[r²SCAN] tetragonal Ti2CN (space group I4_1/amd), one excess Sn atom, ordered alloy, substituting for one N, which it kicked out: Bader charge of Sn = -0.29 e, magnetic moment of Sn = 0 μB, relaxation volume = 30.0 Å³, shortest Sn-C distance = 2.15 Å, shortest Sn-Ti distance = 2.45 Å